Computed values

r2SCAN predicts that Ag$_{2}$BiLi$_{4}$Sb (P-4m2) has an energy of mixing from Li2AgBi and Li2AgSb in the F-43m structure of 1.875 meV/atom.